Computed values

1. monoclinic aluminum bismuth oxide (AlBiO3) (space group C2/m), +1% biaxial strain in the (001) plane: hybrid DFT (HSE06) onset of strong absorption (10 per μm) 4.337 eV, reflectance at 589 nm 14.58 %, refractive index at 589 nm 2.235, extinction coefficient at 589 nm 0.000, refractive index at 193 nm 2.639, extinction coefficient at 193 nm 1.353
2. orthorhombic calcium gallium oxide (Ca2Ga2O5) (space group Ima2), +1.2% uniaxial strain along [010]: hybrid DFT (HSE06) onset of strong absorption (10 per μm) 5.470 eV, reflectance at 589 nm 8.877 %, refractive index at 589 nm 1.849, extinction coefficient at 589 nm 0.000, refractive index at 193 nm 2.156, extinction coefficient at 193 nm 0.256
3. trigonal Na2BeGeP2 (space group P3m1), on the lattice of Na2BeGeAs2: DFT (r2SCAN) onset of strong absorption (10 per μm) 2.075 eV, reflectance at 589 nm 32.72 %, refractive index at 589 nm 3.601, extinction coefficient at 589 nm 0.489, refractive index at 193 nm 1.633, extinction coefficient at 193 nm 2.283
4. triclinic gallium chloride (GaCl3) (space group P-1): rev-vdW-DF2 onset of strong absorption (10 per μm) 4.493 eV, reflectance at 589 nm 9.401 %, refractive index at 589 nm 1.884, extinction coefficient at 589 nm 0.000, refractive index at 193 nm 2.524, extinction coefficient at 193 nm 0.674
5. LiSbO2 (space group P4/nmm): DD-RSH-CAM onset of strong absorption (10 per μm) 1.881 eV, reflectance at 589 nm 26.67 %, refractive index at 589 nm 2.887, extinction coefficient at 589 nm 0.800, refractive index at 193 nm 1.465, extinction coefficient at 193 nm 1.434
6. trigonal Se: HSE06+D3 onset of strong absorption (10 per μm) 2.592 eV, reflectance at 589 nm 24.29 %, refractive index at 589 nm 2.943, extinction coefficient at 589 nm 0.000, refractive index at 193 nm 1.892, extinction coefficient at 193 nm 0.965 [experiment: refractive index = 2.5 (hexagonal, in the basal plane, absorption-edge study)]
7. cubic GeHfO3 (space group Pm-3m): hybrid DFT (HSE06) onset of strong absorption (10 per μm) 3.627 eV, reflectance at 589 nm 19.43 %, refractive index at 589 nm 2.577, extinction coefficient at 589 nm 0.000, refractive index at 193 nm 2.236, extinction coefficient at 193 nm 1.860
8. orthorhombic lead sulfide (PbS) (space group Amm2): hybrid DFT (HSE06) onset of strong absorption (10 per μm) 2.200 eV, reflectance at 589 nm 36.74 %, refractive index at 589 nm 4.045, extinction coefficient at 589 nm 0.351, refractive index at 193 nm 1.340, extinction coefficient at 193 nm 2.128 [experiment: PbS (Fm-3m): refractive index = 4.3 (at 632 nm, 298 K)]
9. cubic cesium silver rhodium chloride (Cs2AgRhCl6) (space group Fm-3m): WC onset of strong absorption (10 per μm) 1.911 eV, reflectance at 589 nm 39.96 %, refractive index at 589 nm 3.615, extinction coefficient at 589 nm 1.669, refractive index at 193 nm 2.030, extinction coefficient at 193 nm 0.175
10. orthorhombic MgAsP (space group C222), +0.75% shear strain between [001] and [010]: DSH onset of strong absorption (10 per μm) 2.752 eV, reflectance at 589 nm 29.61 %, refractive index at 589 nm 3.387, extinction coefficient at 589 nm 0.056, refractive index at 193 nm 1.913, extinction coefficient at 193 nm 2.416
11. Cd3HgS4 (space group R3m): DFT (r2SCAN) onset of strong absorption (10 per μm) 2.622 eV, reflectance at 589 nm 19.68 %, refractive index at 589 nm 2.560, refractive index at 193 nm 2.291, extinction coefficient at 193 nm 1.744
12. naquite (FeSi), -1.5% biaxial strain in the (110) plane: hybrid DFT (HSE06) onset of strong absorption (10 per μm) 2.265 eV, reflectance at 589 nm 39.73 %, refractive index at 589 nm 4.381, extinction coefficient at 589 nm 0.349, refractive index at 193 nm 2.889, extinction coefficient at 193 nm 2.176
13. K2LiScBr6 (space group P4/mbm): DFT-PBEsol onset of strong absorption (10 per μm) 2.932 eV, reflectance at 589 nm 14.14 %, refractive index at 589 nm 2.205, extinction coefficient at 589 nm 0.006, refractive index at 193 nm 2.329, extinction coefficient at 193 nm 0.650
14. hexagonal magnesium molybdenum nitride (MgMoN2) (space group P63/mmc), +1.5% shear strain between [11-20] and [0001]: DD-RSH-CAM onset of strong absorption (10 per μm) 2.899 eV, reflectance at 589 nm 31.14 %, refractive index at 589 nm 3.525, extinction coefficient at 589 nm 0.000, refractive index at 193 nm 3.098, extinction coefficient at 193 nm 1.864
15. trigonal TiSn4S4Se6 (space group P3m1): HSE06+D3(BJ) onset of strong absorption (10 per μm) 2.284 eV, reflectance at 589 nm 29.55 %, refractive index at 589 nm 3.338, extinction coefficient at 589 nm 0.366, refractive index at 193 nm 2.572, extinction coefficient at 193 nm 2.176
16. chalcopyrite MgSiAs2 (space group I-42d), +2.25% shear strain between [100] and [001]: GW (G₀W₀@r2SCAN) onset of strong absorption (10 per μm) 2.943 eV, reflectance at 589 nm 28.25 %, refractive index at 589 nm 3.269, extinction coefficient at 589 nm 0.001, refractive index at 193 nm 1.776, extinction coefficient at 193 nm 2.445